compound & symmetry & system & method & remark & result \\
\hline
BaRu$_2$O$_6$ & P$\bar{3}$1m & Cl$_\text{O}$, x_Cl = 16.7% & PBEsol+DMFT & - & maximum long-time d-shell magnetic moment in the paramagnetic phase 0.670 μB; largest instantaneous d-electron local moment 1.727 μB \\
Hf$_3$Rh$_2$In$_3$ & P31m & V$_\text{In}$ (q = 0), 48 atoms per supercell & r2SCAN & - & mean density of states in a window of roughly ±0.4 eV centred on E$_F$ 0.451 states/eV per atom \\
CaMg5P4 & P-3m1 & (11-20) surface, 6.3 Å film & r2SCAN & - & CBM depth below vacuum 3.30 eV \\
V$_2$TiMoS$_8$ & Pmm2 & Cd$_\text{V}$ (site 2 of 2), 1-in-4 replacement & PBEsol+DMFT & - & maximum long-time d-shell magnetic moment in the paramagnetic phase 0.788 μB; largest instantaneous d-electron local moment 1.867 μB \\
Cs$_2$CuAuBr$_6$(1 0 0) slab & I4/mmm & 3.8 Å thick film & HSE06 & - & computed electronic band gap 1.48 eV \\
Zr$_4$RuAlC$_2$(11$\bar{2}$0) slab & P$\bar{6}$m2 & 6.5 Å thick film & HSE06 & doubtful & mean density of states in a window of roughly ±0.2 eV centred on E$_F$ 0.360 states/eV per atom \\
Zn$_2$CrAl$_3$O$_8$ & R$\bar{3}$m & Al$_\text{Zn}$ (q = 0), pure-element reservoirs, 28-atom supercell & r2SCAN & doubtful & defect formation energy -0.86 eV \\
vanadium dioxide (VO$_2$) & Cmcm & (1 1 0)-oriented surface, 4.7 Å thick film & PBEsol+DMFT & - & maximum long-time d-shell magnetic moment in the paramagnetic phase 1.877 μB; largest instantaneous d-electron local moment 2.131 μB \\